Simulation summary

Within the study of a defect (r2SCAN+rVV10, against HSE06's band edges, with one trapped carrier's self-interaction removed), an Ag interstitial (Agᵢ) in Mg₂CdSeS₂ in Cmc2₁ is found to have a ΔHf of the defect at EF = E_VBM + Eg/2 in its most favorable growth limit of 1.09 eV and an interstitial E_f at EF = Eg/2 (elemental chemical potential) of 1.09 eV. Na₂PbIn₂O₆ in C2/m was studied in HSE06 with spin-orbit coupling, where its computed band-gap energy equals 2.9 eV. Sr₂GeS₄ in Ama2 was studied in r2SCAN, where its incompressibility equals 37 GPa. A neutral Se-site vacancy (V_Se) in Cs₄HfSe₄ in I4̄2m was studied in r2SCAN+rVV10, where its change in net magnetic moment per vacancy equals 0.00 μB.